Within DFT-LDA, Sb substituting for Te (site 1 of 4) in ZrSeTe (Cm) (1 in 12) (remark: doubtful: it includes the strain energy of another functional's geometry) is found to have an energy of substitution of 1.33 eV.
Within r2SCAN meta-GGA, a selenium-for-bismuth substitution in Y4Sb3Bi (Pm-3m) (1 in 4) (remark: doubtful) is found to have an energy of substitution of -1.97 eV.
Within r2SCAN meta-GGA, a gallium-for-tungsten substitution in Ba3W2O9 (R-3c) (1 in 4) is found to have an energy of substitution of 8.58 eV.
A gold-for-magnesium substitution (site 4 of 5) in ordered Mg3In0.75Ga0.25 (P4/mmm) (1 in 48) was studied in r2SCAN meta-GGA, where its energy of substitution equals -0.76 eV.
Sb substituting for Bi in SrCuBi (P-6m2) (1 in 8) was studied in r2SCAN+rVV10+SOC, where its energy of substitution equals -0.64 eV.
An oxygen-for-fluorine substitution in TlMnAlF6 (P312) (1 in 18) was studied in DFT (PBEsol), where its energy of substitution equals 1.49 eV.
Sn substituting for In in Ca8PtIn2 (P-1) (1 in 6) was studied in r2SCAN meta-GGA, where its energy of substitution equals -0.74 eV.
A tin-for-germanium substitution in Cr3Ge (Pm-3n) (1 in 8) was studied in PET-OMAD-S (machine-learned potential), where its energy of substitution equals 1.78 eV.
A chlorine-for-boron substitution (6-fold site) in Ru2B3 (P6_3/mmc) (1 in 24) was studied in DFT (PBEsol), where its energy of substitution equals 5.46 eV.
A lead-for-tin substitution (site 2 of 2) in MgGeSn2O6 (R3) (1 in 8) was studied in HSE06 hybrid DFT (remark: doubtful: it includes the strain energy of another functional's geometry), where its energy of substitution equals 2.76 eV.
Within DFT (PBEsol), a cadmium-for-indium substitution (site 2 of 4) in In4Au3SnBi (P3m1) (1 in 16) is found to have an energy of substitution of 0.08 eV.
Within HSE06 hybrid DFT, Bi substituting for S (site 7 of 7) in W3SnS7Se (P3m1) (1 in 21) (remark: doubtful: it includes the strain energy of another functional's geometry) is found to have an energy of substitution of 2.88 eV.
A germanium-for-aluminum substitution (site 3 of 5) in Sr2MgAl7 (P-4m2) (1 in 28) was studied in DFT (PBEsol), where its energy of substitution equals -0.08 eV.
Within r2SCAN-L, a gold-for-lead substitution (site 2 of 2) in Pb3Sn2HgSe6 (P-1) (1 in 9) (remark: doubtful: it includes the strain energy of another functional's geometry) is found to have an energy of substitution of 1.54 eV.
A lanthanum-for-barium substitution in Ba2Pt3ZnSi4 (C222) (1 in 6) was studied in r2SCAN+SOC (remark: doubtful: it includes the strain energy of another functional's geometry), where its energy of substitution equals -1.61 eV.
Within DFT (PBEsol), Ag substituting for Mg in MgIn2 (I4/mmm) (1 in 9) is found to have an energy of substitution of 0.19 eV.